Computed values

Si-terminated hexagonal MoSi2(10-11) surface with one Si atom 4.5 Å below it replaced by Ir | BEEF-vdW on rescaled rev-vdW-DF2 geometries (remark: the same calculation in rev-vdW-DF2 missed its lab check on pure metals) | substitution energy E_sub (Ir on the Si site, elemental solid reference states) 1.81 eV
TiN(100) surface with one N atom 4.3 Å below it replaced by Ti, structural relaxation displaces titanium from the site | RPBE on rescaled rev-vdW-DF2 geometries (remark: the same calculation in rev-vdW-DF2 missed its lab check on pure metals; run without spin, though it may be magnetic) | ΔE_sub for Ti replacing N, bulk Ti and gas-phase NH3 − 3/2 H2 references 8.02 eV
one H atom filling a monovacancy 3.6 Å beneath the Cu(100) surface, vacancy formation included, H at the side of the vacancy | RPBE on rescaled rev-vdW-DF2 geometries (remark: the same calculation in rev-vdW-DF2 missed its lab check on pure metals) | energy to substitute H for Cu, with H from ½ H2(g) and Cu returned to Cu(s) 1.31 eV | segregation energy ΔE_seg referenced to a like site 5.4 Å beneath the surface (negative values favour this site) 0.03 eV
N-terminated (10-11) surface of epsilon-phase TaN containing one As-on-Ta point defect at a depth of 0.6 Å, structural relaxation displaces arsenic from the site | RPBE on rescaled rev-vdW-DF2 geometries (remark: the same calculation in rev-vdW-DF2 missed its lab check on pure metals; metastable, as the impurity lies lower away from the site) | E_form(As_Ta) with respect to AsH3(g) − 3/2 H2(g) and solid Ta 1.06 eV
K on Zr's site in amorphous Zr41Si11N48, mean over sites | PBEsol on r²SCAN geometries (remark: not checked against measurements; a learned potential made the glass) | substitution energy relative to bulk K and bulk Zr 4.21 eV
Nb_Ru in the outermost atomic layer of Ru(0001) | rev-vdW-DF2 (remark: this method missed its lab check on pure metals) | substitution energy E_sub (Nb on the Ru site, elemental solid reference states) -0.94 eV | segregation energy ΔE_seg referenced to a like site 4.2 Å beneath the surface (negative values favour this site) -0.45 eV
Ag-for-Zr substitution in amorphous Zr41Si11N48, arithmetic mean over sites | r²SCAN (remark: not checked against measurements; a learned potential made the glass) | substitution energy relative to bulk Ag and bulk Zr 3.89 eV
Sc_Ti in γ-TiAl(110) (Al termination, site depth 4.2 Å), indices given with respect to the four-atom unit cell | rev-vdW-DF2 (remark: this method missed its lab check on pure metals) | substitution energy E_sub (Sc on the Ti site, elemental solid reference states) 0.22 eV
Pd-for-W substitution in amorphous W4N, arithmetic mean over sites | RPBE on r²SCAN geometries (remark: not checked against measurements; a learned potential made the glass) | substitution energy relative to bulk Pd and bulk W 0.29 eV
Pt_Si in Ti5Si3(0001) (Si/Ti-terminated, site depth 2.6 Å) | RPBE on rescaled rev-vdW-DF2 geometries (remark: the same calculation in rev-vdW-DF2 missed its lab check on pure metals) | substitution energy E_sub (Pt on the Si site, elemental solid reference states) 0.13 eV | segregation energy ΔE_seg referenced to a like site 5.1 Å beneath the surface (negative values favour this site) -0.29 eV
Zr-for-Ti substitution in amorphous Ti42Si8N50, arithmetic mean over sites | r²SCAN (remark: not checked against measurements; a learned potential made the glass) | substitution energy relative to bulk Zr and bulk Ti 0.09 eV
Sn_Zr in ZrSi2(021) (Si-terminated, site depth 1.1 Å), in the c < a < b setting, Sn leaves the lattice site during relaxation | BEEF-vdW on rescaled rev-vdW-DF2 geometries (remark: the same calculation in rev-vdW-DF2 missed its lab check on pure metals) | substitution energy referenced to solid α-Sn and solid Zr 2.82 eV
Nb occupying a single Si vacancy 2.6 Å below the MnP-type RhSi(011) surface with Si termination, indices refer to a cell with b < a < c | BEEF-vdW on rescaled rev-vdW-DF2 geometries (remark: the same calculation in rev-vdW-DF2 missed its lab check on pure metals) | substitution energy E_sub (Nb on the Si site, elemental solid reference states) 1.43 eV
substitutional B on one Al site 5.7 Å below the Al-terminated NiAl(100) surface | r²SCAN+rVV10 on rescaled rev-vdW-DF2 geometries (remark: the same calculation in rev-vdW-DF2 missed its lab check on pure metals; the clean slab may be magnetic) | E_form(B_Al) with respect to BH3(g) − 3/2 H2(g) and solid Al 1.28 eV
Ga-for-Zr substitution in amorphous Ni50Zr50, arithmetic mean over sites | r²SCAN (remark: not checked against measurements; a learned potential made the glass; only 2 sites gave a value) | substitution energy relative to bulk Ga and bulk Zr -0.62 eV
substitutional Rh on one Si site 4.1 Å below the Si-terminated NbSi2(10-12) surface | RPBE on rescaled rev-vdW-DF2 geometries (remark: the same calculation in rev-vdW-DF2 missed its lab check on pure metals) | substitution energy E_sub (Rh on the Si site, elemental solid reference states) 1.31 eV
Li-for-Nb substitution in amorphous NbN, arithmetic mean over sites | RPBE on r²SCAN geometries (remark: not checked against measurements; a learned potential made the glass) | substitution energy relative to bulk Li and bulk Nb 0.15 eV
one Ga atom filling a single Ti vacancy 0.8 Å beneath the Si/Ti-terminated (210) facet of TiSi, axis convention b < c < a | RPBE on rescaled rev-vdW-DF2 geometries (remark: the same calculation in rev-vdW-DF2 missed its lab check on pure metals) | E_form(Ga_Ti) with respect to GaH3(g) − 3/2 H2(g) and solid Ti 0.98 eV | segregation energy ΔE_seg referenced to a like site 5.1 Å beneath the surface (negative values favour this site) -1.31 eV
Nb in place of one Rh atom 4.3 Å below the Al/Rh-terminated RhAl(110) surface | rev-vdW-DF2 (remark: this method missed its lab check on pure metals) | substitution energy E_sub (Nb on the Rh site, elemental solid reference states) 3.23 eV
Nb in place of one Si atom in the top plane of the Si-terminated Mo3Si(110) surface | r²SCAN+rVV10 on rescaled rev-vdW-DF2 geometries (remark: the same calculation in rev-vdW-DF2 missed its lab check on pure metals) | substitution energy E_sub (Nb on the Si site, elemental solid reference states) 2.34 eV | segregation energy ΔE_seg referenced to a like site 3.2 Å beneath the surface (negative values favour this site) 0.25 eV
single Nb-for-Ti substitution 1.0 Å deep in the Si-terminated C49-TiSi2(021) slab, a shortest, c intermediate, b longest axis | BEEF-vdW on rescaled rev-vdW-DF2 geometries (remark: the same calculation in rev-vdW-DF2 missed its lab check on pure metals; the real surface would probably be partly covered by its own adatoms) | substitution energy E_sub (Nb on the Ti site, elemental solid reference states) 0.22 eV | segregation energy ΔE_seg referenced to a like site 4.5 Å beneath the surface (negative values favour this site) -0.04 eV
one Ti atom filling a monovacancy 0.7 Å beneath the Mo(111) surface | r²SCAN+rVV10 on rescaled rev-vdW-DF2 geometries (remark: the same calculation in rev-vdW-DF2 missed its lab check on pure metals) | substitution energy E_sub (Ti on the Mo site, elemental solid reference states) -0.42 eV | segregation energy ΔE_seg referenced to a like site 5.2 Å beneath the surface (negative values favour this site) 0.15 eV
one Mo atom filling a single Si vacancy 3.3 Å beneath the Ni/Si-terminated (010) facet of NiSi, indices refer to a cell with b < a < c | rev-vdW-DF2 (remark: this method missed its lab check on pure metals) | substitution energy E_sub (Mo on the Si site, elemental solid reference states) 2.13 eV | segregation energy ΔE_seg referenced to a like site 5.0 Å beneath the surface (negative values favour this site) -0.80 eV
Zr-for-Ru substitution in amorphous Ru46W28N26, arithmetic mean over sites | r²SCAN (remark: not checked against measurements; a learned potential made the glass; the glass settled further at some sites; only 2 sites gave a value) | substitution energy relative to bulk Zr and bulk Ru -1.61 eV
B on Zr's site in amorphous Ni50Zr50, mean over sites | PBEsol on r²SCAN geometries (remark: not checked against measurements; a learned potential made the glass; only 2 sites gave a value) | substitution energy relative to bulk B and bulk Zr 0.24 eV
H in place of one Ni atom 0.7 Å below the Ni-terminated δ-Ni2Si(100) surface, axes b < a < c, H sits at the side of the vacancy, whose formation is included | BEEF-vdW on rescaled rev-vdW-DF2 geometries (remark: the same calculation in rev-vdW-DF2 missed its lab check on pure metals; the clean slab may be magnetic) | substitutional formation energy of H on the Ni site relative to ½ H2(g) and ferromagnetic bulk Ni 0.80 eV
Sc in place of one Ta atom 3.3 Å below the Si-terminated TaSi2(10-12) surface | rev-vdW-DF2 (remark: this method missed its lab check on pure metals) | substitution energy E_sub (Sc on the Ta site, elemental solid reference states) 0.19 eV | segregation energy ΔE_seg referenced to a like site 4.2 Å beneath the surface (negative values favour this site) -0.13 eV
Nb_Cu defect 1.0 Å beneath the Al-terminated (001) surface of θ-CuAl2 | RPBE on rescaled rev-vdW-DF2 geometries (remark: the same calculation in rev-vdW-DF2 missed its lab check on pure metals) | substitution energy E_sub (Nb on the Cu site, elemental solid reference states) 0.80 eV
K on Ta's site in amorphous Ta40W35Si25, mean over sites | RPBE on r²SCAN geometries (remark: not checked against measurements; a learned potential made the glass; only 2 sites gave a value) | substitution energy relative to bulk K and bulk Ta 5.93 eV
Mo_Co in CoSi2(110) (top surface layer, Co/Si-terminated) | r²SCAN+rVV10 on rescaled rev-vdW-DF2 geometries (remark: the same calculation in rev-vdW-DF2 missed its lab check on pure metals) | formation energy of substitutional Mo on the Co site, referenced to solid Mo and ferromagnetic solid Co 1.18 eV
substitutional Pd on one Si site 1.4 Å below the Si-terminated NiSi2(111) surface | RPBE on rescaled rev-vdW-DF2 geometries (remark: the same calculation in rev-vdW-DF2 missed its lab check on pure metals) | substitution energy E_sub (Pd on the Si site, elemental solid reference states) -0.13 eV | segregation energy ΔE_seg referenced to a like site 4.6 Å beneath the surface (negative values favour this site) 0.41 eV
one Zr atom filling a monovacancy 3.7 Å beneath the Rh(100) surface | rev-vdW-DF2 (remark: this method missed its lab check on pure metals) | substitution energy E_sub (Zr on the Rh site, elemental solid reference states) -2.00 eV